{"compound": "indium telluride In2Te", "space_group": "C2/m", "system": "(001) face, film 6.2 angstroms in thickness", "method": "MACE-MPA-0 (machine-learned potential)", "γ_surf [J m-2]": 0.1}
{"compound": "VCoNi2Si5", "space_group": "Imm2", "system": "(100) surface, 5.7 Å film", "method": "vdW-DF3-opt2", "remark": "doubtful: it includes the strain energy of another functional's geometry", "γ_surf [J m-2]": 1.9}
{"compound": "CuGeAsS(11-20) surface", "space_group": "R3m", "system": "film 3.8 angstroms in thickness", "method": "r²SCAN+SOC", "remark": "doubtful: it includes the strain energy of another functional's geometry", "γ_surf [J m-2]": 0.5}
{"compound": "gadolinium oxytelluride (Gd2O2Te)", "space_group": "I4/mmm", "system": "(101) face, film 11.2 angstroms in thickness", "method": "DFT-PBEsol", "γ_surf [J m-2]": 1.0}
{"compound": "Mg2ZrO4", "space_group": "C2/m", "system": "(010) surface, 6.6 Å film", "method": "DFT-PBEsol", "γ_surf [J m-2]": 1.2}
{"compound": "yttrium chromium oxide YCr2O6", "space_group": "P-31m", "system": "(10-11) face, film 12.7 angstroms in thickness", "method": "DFT-r2SCAN", "remark": "doubtful", "γ_surf [J m-2]": 0.5}
{"compound": "Ti4Mo", "space_group": "I4/m", "system": "(100) surface, 10.7 Å film", "method": "DFT-HSE06", "remark": "doubtful: it includes the strain energy of another functional's geometry", "γ_surf [J m-2]": 2.5}
{"compound": "Fe2RhAu intermetallic", "space_group": "I4/mmm", "system": "(100) face, film 5.7 angstroms in thickness", "method": "DFT-PBEsol", "γ_surf [J m-2]": 2.2}